Simulation summary

## Nb1 O10 Ta1 V2 [Amm2, orthorhombic]
PET-OMat-S (machine-learned potential) results
remark: doubtful: the cell and its end members may not have kept one structure
enthalpy of mixing ΔH_mix from the Amm2 end members Ta3NbO10 and V3NbO10: 8.391 meV atom⁻¹